{"formula": "Ca3ZnO4", "sg": "Pmn21, #31", "case": "Zn(Ca)^0 (site 1 of 2), supercell of 32 atoms", "xc": "HSE06", "mean outward shift of the defect site's first shell of neighbours [Å]": -0.109, "largest shift of a host atom [Å]": 0.268}
{"formula": "TaRuRh2", "sg": "Cmcm", "xc": "MACE-MPA-0 (machine-learned potential)", "volume [Å³ per atom]": 14.8}
{"formula": "Ca2Ti3PbO10", "sg": "P-1, #2", "xc": "PBEsol", "formation energy [eV per atom]": -2.75}
{"formula": "TiGaO3", "sg": "R3c, #161", "xc": "rMS-RPBEl", "remark": "doubtful: it includes the strain energy of another functional's geometry", "formation energy [eV per atom]": -2.10}
{"formula": "SrCd2As2", "sg": "P-3m1, #164", "xc": "PBEsol", "volume [Å³ per atom]": 25.1}
{"formula": "AgCu2Al4", "sg": "I4mm, #107", "case": "(1 0 0) surface plane, d_slab = 6.9 Å", "xc": "PBEsol", "remark": "doubtful: the cell's symmetry or starting geometry may have kept it from a lower structure", "surface energy [J/m²]": 1.28}
{"formula": "Ba3InS4Cl", "sg": "I4/mcm", "case": "neutral O interstitial, 36-atom cell, from the pure elements", "xc": "PBEsol", "formation energy [eV]": -0.96}
{"formula": "BaVO3Cl", "sg": "Pnma, #62", "case": "S(Cl), 1-in-8 replacement", "xc": "r2SCAN", "calculated widest gap near the Fermi level [eV]": 1.142, "calculated gap between filled and empty levels [eV]": 1.142}
{"formula": "TaVIr2Ge2", "sg": "Pm, #6", "case": "v(Ir)^0 (site 6 of 8), supercell of 48 atoms", "xc": "HSE06", "mean outward shift of the defect site's first shell of neighbours [Å]": -0.128, "largest shift of a host atom [Å]": 0.245}
{"formula": "Zn3Al", "sg": "P4/mmm, #123", "case": "Cu(Zn) (next to 4 Al and 8 Zn), 1-in-24 replacement", "xc": "PET-OMat-S (machine-learned potential)", "substitution energy [eV]": -0.15}
{"formula": "Pd2Ge", "sg": "I4/mmm, #139", "xc": "SevenNet-0 (machine-learned potential)", "remark": "doubtful: it relaxed to a cell whose proportions differ from the given one's by over 8%", "volume [Å³ per atom]": 16.8}
{"formula": "SnSi2", "sg": "Pm, #6", "xc": "r2SCAN", "lattice constant a [Å]": 7.138, "lattice constant b [Å]": 4.110, "lattice constant c [Å]": 10.04}
{"formula": "SnHgSe2", "sg": "R3m, #160", "case": "ultrathin sheet, number of layers: 1", "xc": "rev-vdW-DF2", "calculated smallest direct gap [eV]": 0.360}
{"formula": "Ti3Co2Au3", "sg": "P-62m, #189", "case": "(10-10) surface plane, d_slab = 17.6 Å", "xc": "HSE06", "work function [eV]": 4.00}
{"formula": "RhPCl2", "sg": "P3m1", "xc": "HLE17", "calculated band gap [eV]": 1.97}
{"formula": "SrCaNi3", "sg": "P3m1", "xc": "PBEsol", "elastic constant C33 [GPa]": 52.19, "elastic constant C44 [GPa]": 7.04, "Poisson's ratio (Hill average)": 0.284}
{"formula": "TiMoC", "sg": "R3m, #160", "xc": "PBEsol", "volume [Å³ per atom]": 12.4}
{"formula": "Ta2CuAl5", "sg": "P4/mmm, #123", "case": "Cu(Ta)^0 (next to 8 Al and 4 Cu), supercell of 32 atoms", "xc": "HSE06", "density of states within about 0.4 eV of the Fermi level [states/eV per atom]": 0.282}
{"formula": "Pb2CdS2Se", "sg": "P1, #1", "case": "(0 1 0) surface plane, d_slab = 4.2 Å", "xc": "HSE06", "ionization potential [eV]": 5.53}
{"formula": "La5Ir2O12", "sg": "C2/m, #12", "case": "Sn(Ir), 1-in-4 replacement", "xc": "HSE06", "remark": "doubtful: a missing or small moment may come from starting with too little spin, or none", "density of states within about 0.4 eV of the Fermi level [states/eV per atom]": 0.115}
{"formula": "CoPt4Ni3Si8", "sg": "Pm, #6", "case": "Au(Pt) (site 1 of 4), 1-in-8 replacement", "xc": "PBEsol", "substitution energy [eV]": 1.76}
{"formula": "CaNi4Sb2", "sg": "I4/mcm", "xc": "PBEsol", "remark": "without LO-TO splitting", "highest zone-center phonon frequency [cm⁻¹]": 272}
{"formula": "Ca2Pd6Ga", "sg": "C2/m", "xc": "r²SCAN+D3(BJ)-ATM", "formation energy [eV per atom]": -0.67}
{"formula": "Na4AgI5", "sg": "R-3m, #166", "xc": "HSE06", "calculated band gap [eV]": 3.71}